DFT results

Compound; Space group; Functional; Volume per atom [Å3/atom]
trigonal ScCuTe2; No. 156; MACE-MPA-0 (machine-learned potential); 26.3